Q: What does r2SCAN+U give for Ba2Ti5ReO14 (R-3m)?
A: The magnetic moment per atom is 0.00 μB per atom.

Q: What does r2SCAN give for a (10-1)-oriented calcium monoaluminate surface (P21/c) (remark: perhaps lowered by a distortion)?
A: The γ_surf is 1.31 J m-2.

Task: estimate the r2SCAN+rVV10 result for HfSi2N4 (P21/c).
Answer: ΔH_f -1.47 eV/atom

Task: estimate the r2SCAN+U result for MoFe2O6 (Cmc21).
Answer: calculated bandgap 2.54 eV

Task: estimate the r2SCAN result for Ba10Ni5O17 (Immm).
Answer: incompressibility 88 GPa

Task: estimate the r2SCAN result for PbSi6 (R-3m).
Answer: ΔH_f 0.09 eV/atom

Task: estimate the r2SCAN result for Mn2NiCu5 (P4/mmm).
Answer: magnetic moment per atom 0.00 μB per atom

Task: estimate the r2SCAN result for NiCrSi2 (P4/mmm).
Answer: calculated bandgap 0.00 eV

Task: estimate the HSE06 fit to orders result for IrCd3O6 (Ia-3) (transition: Néel).
Answer: Néel temperature in the mean-field approximation from a fit to HSE06 energies of magnetic configurations 209 K, Curie–Weiss temperature Θ_CW from a spin-model fit to HSE06 energies of magnetic orders -185 K, magnon band width W_mag (HSE06 fit to spin configurations) 37 meV and spin-wave velocity v_sw from exchange constants fitted to magnetic orders in HSE06 16.6 km/s

Task: estimate the r2SCAN+rVV10 result for CoRhBi (P63/mmc).
Answer: ΔH_f 0.33 eV/atom

Q: What does r2SCAN+rVV10 give for GaNi3As3 (P-1)?
A: The volume per atom is 14.7 A^3/atom.

Q: What does r2SCAN+rVV10 give for Cu2PdSb2 (P1)?
A: The ΔH_f is -0.16 eV/atom.

Task: estimate the r2SCAN result for SnYSrSb3 (P3m1).
Answer: volume per atom 32.5 A^3/atom

Q: What does r2SCAN give for a (101)-oriented VLi5P3 surface (Imm2) (remark: may be polar)?
A: The γ_surf is 0.54 J m-2.

Task: estimate the r2SCAN result for CoNi7 (Fm-3m).
Answer: shear modulus G 109 GPa and Young's modulus E 280 GPa

Q: What does r2SCAN+DMFT at 600 K with a fixed double counting, paramagnetic give for Ni2FeGe3 (Pnma) (double counting: fixed, bands: r2scan, kelvin: 600)?
A: The gap in the paramagnetic DMFT spectral function is 0.0 eV, the largest persistent on-site moment along one axis in the paramagnetic DMFT solution is 1.03 μ_B and the largest instantaneous local magnetic moment along one axis from DMFT is 1.93 μ_B.